DFT (r2SCAN) gives Ca2Rh (I4/mmm) (remark: doubtful) a mean carrier speed at the Fermi energy of 6.274 10⁵ m/s.
DFT-PBEsol predicts that rhombohedral intermetallic BaSrIrMg (R3m, #160) (+2.4% biaxial strain in the (0001) plane, other dimensions held) (remark: doubtful) has a mean carrier speed at the Fermi energy of 3.567 10⁵ m/s.
DFT (LDA) gives orthorhombic intermetallic AgCuAuSn (Pmmm, #47) (remark: doubtful) a mean carrier speed at the Fermi energy of 10.94 10⁵ m/s.
vdW-DF-C09 gives α-Ta2C (P-3m1) (+3% biaxial strain in the (11-20) plane, other dimensions held) (remark: doubtful) a mean carrier speed at the Fermi energy of 3.751 10⁵ m/s.
HISS gives cubic intermetallic Ti3Sn (Pm-3m, #221) (+3.38% shear strain between [110] and [001]) (remark: doubtful) a mean carrier speed at the Fermi energy of 2.775 10⁵ m/s.
LAK gives NiAs-type scandium monotelluride (remark: doubtful) a mean carrier speed at the Fermi energy of 2.789 10⁵ m/s.
DFT-PBEsol predicts that tetragonal intermetallic Ni3Zn (I4/mmm, #139) has a mean carrier speed at the Fermi energy of 1.978 10⁵ m/s, a DOS spin polarization near EF of -56.32 %, a shear modulus (VRH average) of 78.21 GPa, a Young's modulus (Voigt–Reuss–Hill average) of 207.5 GPa, an elastic stiffness coefficient c11 of 258.4 GPa and an elastic stiffness coefficient c12 of 162.7 GPa.
DFT (r2SCAN) gives FeS (P63/mmc) (remark: doubtful) a mean carrier speed at the Fermi energy of 2.763 10⁵ m/s.
DFT-PBEsol gives tetragonal Pd2Si (I4/mmm, #139) (+3.38% shear strain between [100] and [001]) (remark: doubtful) a mean carrier speed at the Fermi energy of 7.884 10⁵ m/s.
rVV10 gives YbZn (Pm-3m) (on the lattice of YbPt) a mean carrier speed at the Fermi energy of 2.177 10⁵ m/s.
DFT (r2SCAN) gives rhombohedral intermetallic Ba2CoAu (R3m, #160) (remark: doubtful) a mean carrier speed at the Fermi energy of 1.802 10⁵ m/s.
DFT-PBEsol gives trigonal intermetallic ZnBi2 (P-3m1, #164) a mean carrier speed at the Fermi energy of 7.708 10⁵ m/s.
DFT-PBEsol gives L12 Pd3V (+1.5% uniaxial strain along [001]) (remark: doubtful) a mean carrier speed at the Fermi energy of 2.116 10⁵ m/s.
DFT (r2SCAN) predicts that orthorhombic silver antimony telluride (Cmmm, #65) (remark: doubtful) has a mean carrier speed at the Fermi energy of 7.938 10⁵ m/s.
DFT-PBEsol gives cubic intermetallic RuPd3 (Pm-3m, #221) (on the lattice of FePd3) (remark: doubtful) a mean carrier speed at the Fermi energy of 3.379 10⁵ m/s.
DFT (r2SCAN) gives rhombohedral intermetallic AuInSn (R3m, #160) (remark: doubtful) a mean carrier speed at the Fermi energy of 10.91 10⁵ m/s.
vdW-DF-C09 gives hexagonal intermetallic AgBi (P6_3/mmc, #194) a mean carrier speed at the Fermi energy of 8.730 10⁵ m/s.
hybrid DFT (HSE06) gives tetragonal intermetallic TaZnGa2 (P4/mmm, #123) (on the lattice of TaZnAl2) (remark: doubtful) a mean carrier speed at the Fermi energy of 6.504 10⁵ m/s.
DFT (r2SCAN) gives Cu2AuSn (Cmmm) (on the lattice of Cu2InSn) (remark: doubtful) a mean carrier speed at the Fermi energy of 8.788 10⁵ m/s.
WC predicts that L10 AuCu (remark: doubtful) has a mean carrier speed at the Fermi energy of 9.334 10⁵ m/s.
optB88-vdW predicts that Ti (P6/mmm) (+1% uniaxial strain along [0001], other dimensions held) has a mean carrier speed at the Fermi energy of 2.233 10⁵ m/s.
LAK predicts that tetragonal cesium superoxide (I4/mmm, #139) (-1.2% biaxial strain in the (001) plane) has a mean carrier speed at the Fermi energy of 0.968 10⁵ m/s.
DFT-PBEsol gives WC-type zirconium monotelluride (+3% uniaxial strain along [1-100], other dimensions held) a mean carrier speed at the Fermi energy of 2.727 10⁵ m/s, an energy relative to the unstrained structure of 8.774 meV atom⁻¹ and a uniaxial stress σ (positive in tension) of 3.953 GPa.
DFT-PBEsol gives VAu (P21/m) (remark: doubtful) a mean carrier speed at the Fermi energy of 3.191 10⁵ m/s.
rSCAN gives gamma-ZrH (P42/mmc) (+1.6% biaxial strain in the (001) plane) (remark: doubtful) a mean carrier speed at the Fermi energy of 3.426 10⁵ m/s.
DFT (r2SCAN) gives tetragonal intermetallic Ni2AuZn (I4/mmm, #139) (-0.75% biaxial strain in the (001) plane) a mean carrier speed at the Fermi energy of 3.203 10⁵ m/s, an energy relative to the unstrained structure of 0.438 meV atom⁻¹ and a direction-averaged in-plane stress σip (positive for tension) of -0.632 GPa.
DFT (r2SCAN) gives Cu3Au-type Pt3Ti (-3% uniaxial strain along [110]) a mean carrier speed at the Fermi energy of 2.777 10⁵ m/s, an energy relative to the unstrained structure of 15.81 meV atom⁻¹ and a uniaxial stress σ (positive in tension) of -11.91 GPa.
DFT-PBEsol predicts that cubic intermetallic TiIr (Pm-3m, #221) (at 4 GPa) (remark: doubtful) has a mean carrier speed at the Fermi energy of 2.993 10⁵ m/s.
DFT-PBEsol gives hexagonal intermetallic MgBi (P6_3/mmc, #194) (on the lattice of LiBi) a mean carrier speed at the Fermi energy of 8.627 10⁵ m/s.
WC gives orthorhombic intermetallic Cu3Ag (Pmm2, #25) (remark: doubtful) a mean carrier speed at the Fermi energy of 9.639 10⁵ m/s.
OFR2 predicts that rhombohedral potassium dysprosium oxide KDyO2 (R-3m, #166) has a mean carrier speed at the Fermi energy of 0.593 10⁵ m/s, a DOS spin polarization near EF of -100 % and a highest spin magnetic moment among all atomic sites of 4.764 Bohr magnetons.
optB86b-vdW predicts that orthorhombic intermetallic CrNi3 (Pmmm, #47) (+0.5% biaxial strain in the (001) plane) has a mean carrier speed at the Fermi energy of 2.417 10⁵ m/s and a highest spin magnetic moment among all atomic sites of 0.039 Bohr magnetons.